Calculated properties

| formula | symmetry | method | remark | net magnetic moment μ [μB/atom] |
|---|---|---|---|---|
| trigonal Al₁₃SbP₁₀S₃ | P3 | r2SCAN+rVV10 | - | 0.00 |
| NiSi3 | R-3m | DFT (r2SCAN) | - | 0.00 |
| hexagonal CaCu₅ | P6/mmm | DFT (r2SCAN) | - | 0.00 |
| orthorhombic Sm₂HfN₃ | Immm | DFT (r2SCAN) | 4f moments left out | 0.00 |
| La8AgGa15O36 | P2 | r2SCANh | - | 0.00 |
| tetragonal TiWC | P4/nmm | DFT (r2SCAN) | - | 0.00 |
| orthorhombic Ti₆TaPd₉ | Pmma | DFT (r2SCAN) | the magnetic order is undecided | 0.25 |
| Co5MnAu6O12 | C2/m | r2SCAN+U | - | 0.00 |
| tetragonal CsSi | I4̄2m | r2SCAN+rVV10 | - | 0.00 |
| LaAl4C3N | P-1 | DFT (r2SCAN) | - | 0.00 |
| orthorhombic Ba₂Ti₃O₈ | Pmmn | DFT (r2SCAN) | - | 0.00 |
| Tl2AlCl9 | C2221 | DFT (r2SCAN) | - | 0.00 |